DFT results

[r2SCAN meta-GGA] V8Ir(110) surface (#139), film 12.6 angstroms in thickness: work function Φ = 4.85 eV
[r2SCAN meta-GGA] Hf2PdZnGe2 (#26), point defect Al_Zn, 1 of 4 replaced: mean density of states in a window of roughly ±0.4 eV centred on E_F = 0.483 states/eV per atom
[PET-OMat-S (machine-learned potential)] VRuCoGa (#99): ΔH_f = -0.31 eV per atom
[r2SCAN meta-GGA] MnTiF6 (Fm-3m), neutral Ti vacancy, 32-atom cell: total magnetic moment per cell = 16 μB, max. atomic spin moment m_s = 4.138 μB
[DFT (PBEsol)] NbGe, (001) thin film, ca. 10 Å thick: cell length a = 5.100 Å, lattice parameter b = 5.100 Å, avg. NN distance r_NN = 2.632 Å, separation of the outermost nuclei along the surface normal = 8.472 Å
[r2SCAN meta-GGA] NbS2Br2, point defect Te_Br in a sheet, 1 of 12 replaced (remark: doubtful): electron affinity = 5.03 eV
[DD-r²SCANH] Cu2SnCl6 (#146), point defect O_Cl (site 2 of 2), 1 of 24 replaced (remark: doubtful): computed largest gap near E_F = 2.300 eV, computed E_gap (HOMO-LUMO) = 2.300 eV
[HSE12] MnFe3B4 (#25), point defect Ru_Fe (site 3 of 3), 1 of 12 replaced: mean density of states in a window of roughly ±0.4 eV centred on E_F = 0.185 states/eV per atom, spin polarisation of the electronic states near the Fermi level = -27.56 %, total magnetic moment per cell = 37.46 μB, max. atomic spin moment m_s = 3.079 μB
[r²SCAN+rVV10] Ni4Cu3Zn(100) surface (#139), film 5.9 angstroms in thickness (remark: doubtful: the cells may be in different spin or electronic states, so their differences needn't come from the stated change): work function Φ = 5.06 eV
[r²SCAN+SOC] Ta3Mo (P4/nmm), (101) surface, 9.4 Å film (remark: doubtful: it includes the strain energy of another functional's geometry): surface energy = 3.03 J m-2
[DFT (PBEsol)] Ba3V4O13 (#15): ΔH_f = -2.78 eV per atom
[r2SCAN meta-GGA] Heusler Co2MnGa (Fm-3m), Hf substituting for Mn, 12.5% Hf: mean density of states in a window of roughly ±0.4 eV centred on E_F = 0.739 states/eV per atom, spin polarisation of the electronic states near the Fermi level = 10.16 %, total magnetic moment per cell = 31.7 μB, max. atomic spin moment m_s = 3.096 μB
[DFT-LDA] TiNiGe2(100) surface (#129), film 3.7 angstroms in thickness (remark: doubtful: it includes the strain energy of another functional's geometry): surface energy = 1.51 J m-2
[r²SCAN+D3(BJ)] ordered Ga7.5Al4.5Se6S5P (#8), short dopant–dopant distance: energy of the pair relative to the two isolated defects = -1.030 eV
[DFT (PBEsol)] Ti2NiAl (#123), point defect V_Ni⁰, 32-site supercell, all Δμ = 0 relative to the elemental phases: defect formation energy = 1.89 eV
[DFT (PBEsol)] CdOsF6 (R-3), neutral F vacancy, 32-atom cell (remark: doubtful: differences from other cells or methods may come from unequal k-meshes, smearings or other settings): max. atomic spin moment m_s = 1.512 μB